Calculated properties

Task: estimate the EV93 result for a neutral Ba-on-Sr antisite in BaSrPdAl (R3m) (28-atom cell).
Answer: N(E) within ~0.4 eV of EF 0.919 states/eV per atom

Q: What does DFT (PBEsol) give for InGaAsSb (110) (P4mm) (d_slab = 16.1 Å)?
A: The surface energy σ is 0.28 J m⁻².

Task: estimate the mBEEF result for Nb5WC3N3 (P3m1).
Answer: N(E) within ~0.4 eV of EF 0.365 states/eV per atom

Task: estimate the HSE06 hybrid DFT result for In at the Hf position in ferroelectric orthorhombic hafnium(IV) oxide (1/8 substitution).
Answer: theoretical widest DOS gap near the Fermi level EF 5.361 eV, theoretical ε(lowest unoccupied) − ε(highest occupied) 0.000 eV, M_tot per cell 1 Bohr magnetons and maximum atom-resolved spin moment 0.179 Bohr magnetons
Experiment gives undoped HfO2 (monoclinic, P21/c) a band gap of 5.7 eV.